Computed values

Within r²SCAN+rVV10, LiAl3P2Se2 (P-4m2) is found to have a magnetic moment of 0.0 μB per atom.
Hg3SnF6 (R-3) was studied in HSE, where its calculated band gap equals 3.0 eV.
Within r²SCAN, CsAg2ZrF8 (P-1) is found to have a formation energy of -2.7 eV per atom.
As measured, Sm2O3 (C2/m) has a density of 7.74 g/cm³ (B, monoclinic). monoclinic samaria was studied in GGA-PBE, where its density equals 7.59 g/cm³ and its energy above competing phases equals 32 meV/atom.
Mn2FeAsO6 (R3) was studied in r²SCAN+U, where its formation energy equals -1.8 eV per atom.
Within r²SCAN, YZnAl (Cmcm) is found to have a volume of 20 Å³ per atom.
MnCrO3 (Ibca) was studied in r²SCAN+U, where its volume equals 10 Å³ per atom.
Within r²SCAN, Sr3Lu2O2F8 (C2/m) is found to have a density of 5.96 g/cm³ and a cohesive energy of 5.94 eV/atom.
Within r²SCAN, NaZrAu2Sn2 (I-42d) is found to have a volume of 23 Å³ per atom.
LiLaFeTe3 (Cmcm) was studied in r²SCAN, where its largest atomic moment equals 3.42 μB, its magnetisation equals 0.00 T and its lead of parallel spins over the best other order equals -48 meV per magnetic atom.
Within HSE, TlAuBr4 (P2_1/c) is found to have a calculated least direct gap of 2.21 eV and a calculated band gap with spin-orbit coupling of 2.05 eV.
Na2NiCl4 (Cmmm) was studied in r²SCAN+U, where its volume equals 23 Å³ per atom.
Within GGA-PBE, CrNbN2 (P-6m2) is found to have a volume of 10 Å³ per atom.
Ga3SeS2 (C2/m) was studied in r²SCAN, where its density equals 3.00 g/cm³, its energy above competing phases equals 123 meV/atom and its cohesive energy equals 3.45 eV/atom.
Pr3Au3Bi4 (I-43d) (no spin) was studied in GGA-PBE, where its density equals 11.00 g/cm³.
Lu2ZrS4 (Cmmm) was studied in r²SCAN, where its density equals 6.30 g/cm³, its cohesive energy equals 5.85 eV/atom and its states at Fermi level equals 0.422 per eV per atom.
HfNbRu2 (Fm-3m) was studied in GGA-PBE, where its shear modulus equals 54.9 GPa and its Young's modulus equals 152 GPa.
Within r²SCAN, SrZnBi2 (I4/mmm) is found to have a magnetic moment of 0.0 μB per atom.
Be3O2F2 (Cmc2_1) was studied in r²SCAN+rVV10, where its formation energy equals -3.2 eV per atom.
Within r²SCAN, Sc2NiPt (Fm-3m) is found to have a magnetic moment of 0.0 μB per atom.
Within r²SCAN, Na5VO4(SO4) (P-42m) is found to have a formation energy of -2.1 eV per atom.
Ni4BeB (P4/mcc) was studied in r²SCAN, where its magnetic moment equals 0.0 μB per atom.
In the lab, MnAlF5 (Ama2) shows a density of 3.52 g/cm³ (pycnometry). MnAlF5 (Cmcm) was studied in r²SCAN+U, where its density equals 3.47 g/cm³ and its energy above competing phases equals 12 meV/atom.
Within r²SCAN, Cu2B2O5 (P-1) is found to have a formation energy of -1.7 eV per atom.
Within GGA-PBEsol, Tl2Hg3S4 (C2/c) is found to have a magnetic moment of 0.0 μB per atom.
Within r²SCANh, LiBaNbSe4 (I-4) is found to have a magnetic moment of 0.0 μB per atom.
Within r²SCAN, LiGd2MoO6 (P-1) (element: Li) is found to have a mean voltage of filling it with Li of 1.09 V.
K4PbO3 (P-1) was studied in r²SCAN, where its calculated band gap equals 2.6 eV.
Within r²SCAN+U+rVV10, Mg3NiO4 (Pm-3m) is found to have a formation energy of -2.6 eV per atom.
Within r²SCAN, SrRh3Cu2 (P6/mmm) is found to have a density of 8.69 g/cm³, a cohesive energy of 4.43 eV/atom and a states at Fermi level of 0.58 per eV per atom.
RbScInSe3 (C2/m) was studied in r²SCAN+rVV10, where its density equals 3.96 g/cm³ and its cohesive energy equals 4.06 eV/atom.
Within r²SCAN+rVV10, ZrTiO4 (Pnnm) is found to have a magnetic moment of 0.0 μB per atom.